DFT results

With r2SCAN+SOC, we obtain for the (110) surface plane of Sc5GeTe4 [I4/m, no. 87] (film 12.9 angstroms in thickness) (remark: doubtful: it includes the strain energy of another functional's geometry) a γ_surf of 0.54 J m⁻².